Within r2SCAN+rVV10, single-atom Re on monolayer h-BN (no chemical reaction with the support) (remark: this method missed its lab check) is found to have a binding energy against the free atom (positive if bound) of 0.22 eV.